First-principles data

formula  symmetry  system  theory  remark  result
vapor-phase conversion of Pt(CH3)2(CO)2 and OH into Pt(CH2)(CH3)(CO)2 and H2O by an abstraction mechanism  -  -  PW6B95-D3(BJ)//ωB97X-D3(BJ)  the same calculation in ωB97M-V missed its lab check on transition metals' reaction enthalpies  enthalpy of reaction at 298 K -81.8 kJ mol⁻¹
the aqueous oxidation of the Ge-Si bond of Ge(SiH3)3-SiH3 (a cluster model of SiGe) by H2O2 with F⁻  -  3 further explicit waters, etchant at 1 mol/L, its parts already together, a third alternative to the lowest path found, multistep oxidation  ωB97M-V/C-PCM//B3LYP-D4  this method missed its lab check; ωB97M-V's barriers for Ge and SiGe are far above those from measured etch rates  activation free energy at 25 °C (largest rise from the reactants or any earlier minimum) 87.1 kJ mol⁻¹
amorphous oxide of In and Zn in the atomic ratio 5:1  -  O atom (bonded to 1 In and 3 Zn; 3.07 Å from the defect) at an O vacancy (charge +2; the missing O was bonded to 1 In and 2 Zn; nearest metals Zn at 2.0 Å, Zn at 2.1 Å, In at 2.3 Å, Zn at 3.2 Å and In at 3.6 Å)  r2SCAN  such values missed their lab check; a learned potential made the glass  ¹⁷O quadrupole coupling C_Q (eQV_zz/h) -3.26 MHz; EFG asymmetry parameter η 0.29
amorphous In-Ga-Zn oxide (In:Ga:Zn = 1:4:1)  -  O atom (bonded to 1 In and 3 Ga; to 1 In and 2 Ga without the defect; 2.36 Å from the defect) at an O vacancy (charge +2; the missing O was bonded to 3 In and 1 Ga; nearest metals In at 2.4 Å, In at 2.5 Å, In at 2.5 Å, Ga at 2.5 Å and Ga at 3.2 Å)  LAK on r²SCAN geometries  such values missed their lab check; a learned potential made the glass; includes a lasting rearrangement of the glass  ¹⁷O quadrupole coupling C_Q (eQV_zz/h) 2.21 MHz
reaction Ru(tmm)(CO)3* → Ru(CO)3* + tmm* on Al/Ru-terminated RuAl(110)  -  tmm: trimethylenemethane  RPBE//rev-vdW-DF2  DFT didn't follow the whole path  saddle-point energy with respect to the gaseous reactant -0.58 eV
gas-phase reaction MoCl4(NMe2) → MoCl4 + NMe2  -  -  a collision-limit estimate on PBE0-D3(BJ)  not checked against measurements  log₁₀ of the upper-bound high-pressure-limit rate coefficient in s⁻¹ at 200 °C 0.6
As on Al's site near the interface of Al2O3 on cation-terminated In0.5Ga0.5As(001)  -  1.5 Å into the amorphous Al2O3 from interface 1, the upper cation-terminated (001) face of In0.5Ga0.5As against Al2O3, at a site bonded to 4 O  TASK  one site in one model; one charge is only metastable; not converged with the cell's size; the same calculation in HSE06 missed its lab check  Fermi level position above the In0.5Ga0.5As VBM where the stable charge state changes between 0 and -1 1.52 eV
wurtzite AlN  -  pair made of a lithium-on-aluminum substitution and a boron-on-aluminum substitution, charge 0, spin 1, about C1 symmetry, nucleus: Al with 4 N at 1.87 to 1.91 Å, 3.03 Å from the atom with the most spin  HSE06  the isotropic part lacks core polarization  isotropic ²⁷Al HFCC -14.1 MHz; ²⁷Al anisotropic hyperfine constant b (A∥ = a + 2b) 0.56 MHz
amorphous HfF4  -  ligand transfer F* + SiCl3(CH3) → Cl* + SiFCl2(CH3), which hands Cl to a top Hf atom (originally bonded to 6 F), 1.39 nm² cell  RPBE//r²SCAN+rVV10  not checked against measurements; one site of one small amorphous model  adsorption energy before reaction (negative if bound) 0.30 eV; ΔE (separated reactants → separated products) -0.12 eV; final-state energy before desorption, relative to the separated reactants 0.38 eV; energy to desorb the gaseous product -0.50 eV
Ge  Fd-3m  ordered alloy with Si on 1 of 16 Ge sites, neutral Ge15Si cell of symmetry R3m, in tension along [111], other stresses relaxed  HSE06 on r²SCAN geometries  on a coarse k-mesh that may miss the band edges  energy gap Eg at the strain where the r2SCAN stress is largest (top of the filled states to bottom of the empty states, vanishing if the solute adds free electrons or holes) 0.00 eV
decomposition of surface-bound HCOOH to surface-bound COOH and H on Ir(211) with 1.8 coadsorbed CH2CHCH2 per nm²  -  A = 1.09 nm²  optB88-vdW//rev-vdW-DF2  the same calculation in rev-vdW-DF2 missed its lab check on clean surfaces' barriers  Ea from the adsorbed reactant 0.21 eV; reverse reaction barrier with respect to separately adsorbed products 1.10 eV
4H-SiC  -  pair made of a scandium-on-silicon substitution and a phosphorus-on-carbon substitution, 4H polytype, charge +1, spin 1/2, on the quasi-cubic site of C and the quasi-cubic site of Si, about Cs symmetry, nucleus: Sc with 4 C at 2.07 to 2.37 Å and 1 P at 2.43 Å, part of the defect, 2.14 Å from the atom with the most spin  HSE06  not checked against measurements  ⁴⁵Sc quadrupolar coupling constant CQ 15.6 MHz; EFG asymmetry parameter η 0.61